Computed values

1. WC-type TaC, Mo-for-Ta substitution, 1 in 18: r2SCAN substitution energy 0.15 eV
2. TiTaC2 (R-3m), Nb-for-Ta substitution, 1 in 7: rev-vdW-DF2 (remark: doubtful: it includes the strain energy of another functional's geometry) substitution energy 0.34 eV
3. ordered PtNiGe0.75Si1.25 (Pm), Cu-for-Ni substitution (next to 4 Pt and 6 Si), 1 in 8: PBE (remark: doubtful: it includes the strain energy of another functional's geometry) substitution energy 1.18 eV
4. In2B2AsP3 (Pm), Zn-for-In substitution (next to 1 As and 3 P), 1 in 8: PBEsol substitution energy -0.85 eV
5. AgCdSb (F-43m), S-for-Sb substitution, 1 in 8: PBEsol (remark: doubtful: it includes the strain energy of another functional's geometry) substitution energy 0.10 eV
6. Hf4C3N (Pm-3m), B-for-C substitution, 1 in 12: PET-OMat-S (machine-learned potential) substitution energy 1.07 eV
7. paraelectric SbSI (Pnma), Sn-for-Sb substitution, 1 in 8: rev-vdW-DF2 substitution energy 0.26 eV
8. CdZn2Te3 (P3m1), In-for-Zn substitution (site 1 of 2), 1 in 8: r2SCAN substitution energy 1.11 eV
9. InAlN2 (P3m1), Cd substituting for Al (site 2 of 2), 1 in 8: BLYP+D3 (remark: doubtful: it includes the strain energy of another functional's geometry) substitution energy 4.78 eV
10. FeSi-type RuSi (P213), Ge-for-Si substitution, 1 in 16: revTPSS (remark: doubtful: it includes the strain energy of another functional's geometry) substitution energy 0.78 eV
11. HgZnSe2 (R3m), Ga substituting for Hg, under -1% of biaxial strain in the (0001) plane ({111} on the underlying cubic axes), 1 in 7: PW91 (remark: doubtful) substitution energy -0.28 eV
12. ordered Ta0.5Nb0.5P (Imm2), Ge-for-P substitution (next to 4 Nb and 2 Ta), 1 in 18: r2SCAN substitution energy 1.85 eV